Computed values

According to ωB97X-D3(BJ), gaseous Sn(SiH3)4⁻ (doublet, anion of: tetrakis(silyl)tin) has a minimum Sn–Si distance between central atom and ligand of 2.560 Å, a longest Sn(center)–Si(ligand) distance of 2.695 Å, a smallest angle subtended at tin by two bonded silicon atoms of 94 ° and a largest silicon–tin–silicon bond angle of 164 °.